Simulation summary

At the r2SCAN level, Y on C's site in C (space group Fd-3m) shows a r<sub>min</sub>(Y–C), charge state q = +2 of 1.91 angstrom, a magnitude of the Y displacement from its lattice site for defect charge +2 of 0.35 angstrom, a r<sub>min</sub>(Y–C), charge state q = +1 of 1.89 angstrom, a magnitude of the Y displacement from its lattice site for defect charge +1 of 0.42 angstrom, a r<sub>min</sub>(Y–C), charge state q = 0 of 1.91 angstrom and a magnitude of the Y displacement from its lattice site for defect charge 0 of 0.31 angstrom. According to r2SCAN, an yttrium atom occupying a silicon lattice site in 3C-SiC has a r<sub>min</sub>(Y–C), charge state q = 0 of 2.19 angstrom, a magnitude of the Y displacement from its lattice site for defect charge 0 of 0.16 angstrom, a r<sub>min</sub>(Y–C), charge state q = -1 of 2.21 angstrom and a magnitude of the Y displacement from its lattice site for defect charge -1 of 0.02 angstrom.